First-principles data

## Sc3V6C8 (#162), interstitial He atom
r²SCAN results
binding energy for single-He insertion: -1.76 eV
change in cell volume induced by one extra helium atom: 5.9 Å3
change in total cell magnetisation on addition of one helium atom: 0.00 μB

## AgCuGa2O4 (#187), interstitial He atom
r²SCAN results
remark: in a cell of 24 atoms
binding energy for single-He insertion: -1.35 eV
change in cell volume induced by one extra helium atom: 2.9 Å3